formula	symmetry	theory	surface energy [J/m²]
(011) TlInO4H2 surface	Pm	r2SCAN+rVV10	1.08